Computed values

Calculations on a BaSr4Ca8(110) slab (C2/m) (5.2 Å film) with HSE yield a work function of 2.59 eV.
Calculations on Hf4PdPtNi2Si4 (Pm) with GGA-PBEsol yield a hole mass (harmonic mean over directions) of 0.710 m_e, a shear modulus (Hill average) of 76.68 GPa, a Young's modulus (Hill average) of 199.2 GPa, a highest zone-centre vibration of the computed cell of 329.9 cm⁻¹, an energy of mixing from Hf2PtNiSi2 and Hf2PdNiSi2 in the R3m structure of 0.246 meV/atom and a Poisson's ratio (Hill average) of 0.299.
With MS1, we obtain for a neutral Al vacancy in YSc3Al2N6 (P2/m) (24-atom cell) a net spin moment of the cell of 2.956 μB and a largest spin moment on one atom of 0.429 μB.
With HSE, we obtain for a neutral tellurium monovacancy (VTe) (site 2 of 5) in W3MoSe3Te5 (Cm) (24-atom cell) a calculated widest gap near the Fermi level of 0.811 eV and a calculated gap between filled and empty levels of 0.811 eV.
Calculations on a Hf4NiSn(101) slab (P4/mcc) (8.4 Å film) with vdW-DF3-opt2 (remark: doubtful: it includes the strain energy of another functional's geometry) yield a surface energy of 1.77 J/m².
Calculations on Bi3SbV4O16 (P2) with HSE yield a density of 6.231 g/cm³, a mean distance to the nearest neighbour of 1.801 Å, a lattice constant a of 5.011 Å, a lattice constant b of 12.04 Å, a lattice constant c of 5.336 Å and a β of the conventional cell of 90.26 °.
Calculations on neutral scandium on the silver site (ScAg) in Rb2ScAgF6 (R-3) (40-atom cell) with HSE (remark: doubtful: the moment doesn't fit the electron count, so bands are partly filled on this k-mesh) yield a calculated widest gap near the Fermi level of 4.239 eV, a calculated gap between filled and empty levels of 0.000 eV, a net spin moment of the cell of 1 μB and a largest spin moment on one atom of 0.691 μB.
Calculations on a neutral magnesium monovacancy (VMg) (site 2 of 2) in Mg2ZrSnO6 (R3) (40-atom cell) with LAK yield a net spin moment of the cell of 2 μB and a largest spin moment on one atom of 0.292 μB.
With r²SCAN+D3(BJ), we obtain for substitutional zinc on the aluminum site (ZnAl) in AlSCl (P21/m) (1 in 8) a net spin moment of the cell of 1 μB and a largest spin moment on one atom of 0.397 μB.
With SCAN, we obtain for Bi substituting for Sn in Ca2SnO4 (Imma) (1 in 4) (remark: doubtful: the moment doesn't fit the electron count, so bands are partly filled on this k-mesh) a net spin moment of the cell of 0.759 μB and a largest spin moment on one atom of 0.120 μB.
With HSE, we obtain for Y8As3Te4S (R-3m) a formation energy of -1.79 eV per atom.
Calculations on a Hf2InB2(110) slab (Cmmm) (6.1 Å film) with r²SCAN+SOC yield a work function of 3.66 eV.
With r²SCAN, we obtain for a MnAuCuAl(110) slab (F-43m) (4.3 Å film) a density of states within about 0.2 eV of the Fermi level of 0.430 states/eV per atom and a largest spin moment on one atom of 4.238 μB.
Calculations on substitutional tellurium on the sulfur site (TeS) (site 1 of 3) in wurtzstannite Cu2ZnSnS4 (1 in 16) with r²SCAN yield a substitution energy of 1.05 eV.
With HISS, we obtain for a freestanding sheet of MgPbBr4 (P2/m) (2 layers) a calculated smallest direct gap of 4.852 eV and a hole mass (harmonic mean over directions) of 0.722 m_e.
With HSE, we obtain for Mg2ZnTe3 (Cc) a volume of 32.1 Å³ per atom.
Calculations on substitutional iodine on the selenium site (ISe) in SiSSe (Cmmm) (1 in 16) with HSE06+D3(BJ) yield a calculated widest gap near the Fermi level of 2.729 eV and a calculated gap between filled and empty levels of 0.000 eV.
Calculations on Zn2SiO4 (R-3) with GGA-PBEsol yield a hole mass (harmonic mean over directions) of 2.951 m_e.
Calculations on a neutral yttrium monovacancy (VY) in Mg3Y3PtCuAl (P3) (27-atom cell) with TASK yield a density of states within about 0.4 eV of the Fermi level of 0.615 states/eV per atom.
Calculations on Al2Mo5 (R-3m) with EAM (force field) yield a volume of 16.2 Å³ per atom.
With PBEsol+DMFT, we obtain for Ti2InN (R3m) a largest lasting moment of a d shell in the paramagnet of 0.115 μB and a largest instantaneous moment of a d shell of 1.565 μB.
With GGA-PBEsol, we obtain for Ge3Si (P21/m) a volume of 22.0 Å³ per atom.
With HSE, we obtain for Zr substituting for Hf (4-fold site) in Hf6PdAs2 (P31m) (1 in 18) a substitution energy of -0.07 eV.
Calculations on Li2Sn2Se3 (P-1) with OFR2 yield a calculated gap between filled and empty levels of 0.036 eV.